Calculated properties

With transition-state theory on r2SCAN+rVV10, we obtain for the reaction C2H5S* → C2H4 + S* + H* at a full inhibitor layer of ethanethiol (bound by EtSH + OH* → C2H5S* + H2O; 4.5 per nm²) on amorphous Al$_{2}$O$_{3}$ with 7.2 OH/nm² (A = 1.11 nm² per cell) (remark: this method missed its lab check on layers' densities and losses; one patch of a glass that a learned potential made; the slab has a lower form; with estimated vibrations) a log10 of the forward pre-exponential factor (in s⁻¹) at 250 °C of 13.5 and a log10 of the first-order rate constant of the forward reaction in s⁻¹ at 250 °C of -8.5.